Calculated properties

When Zn substituting for In near the a-HfO$_2$/a-In$_2$O$_3$ interface (d$_{int}$ = 3.1 Å (in a-In$_2$O$_3$, from interface #1)) is calculated with HISS (remark: one site in one model; a metastable level in HSE06; includes a wider rearrangement of the stack; the same calculation in HSE06 missed its lab check), the thermodynamic transition level ε(0/-1) relative to the valence band maximum of amorphous In$_2$O$_3$ is 1.31 eV.